DFT results

Ti6AgAu [P4/mmm], P4/mmm order with 33% unlike pairs by PET-OMat-S (machine-learned potential) => energy per atom referenced to the Fm3̄m atomic arrangement 0.130 meV atom⁻¹
LiSr₂ReO₆ (lithium strontium rhenium oxide) [P4/mmm], 67% unlike-species pairs, P4/mmm ordering by PET-OMAD-S (machine-learned potential) => energy per atom referenced to the Fm3̄m atomic arrangement 207.4 meV atom⁻¹